Q: What does r²SCAN+rVV10 give for the (001) surface of BeCdSn2As4 (I-42m) (ending in half a plane of BeCd over 2 As, from the bulk band edges)?
A: The electron affinity χ is 5.0 eV.

Task: estimate the r²SCAN with HSE06 band edges result for C on O's site in Tm3B5O12 (Pmna) (site 4g at 0.25 0.34 0.25, in the growth that favours it most) (remark: further charges may be stable).
Answer: formation energy in the -2 charge state with the Fermi level at the valence band maximum 12.48 eV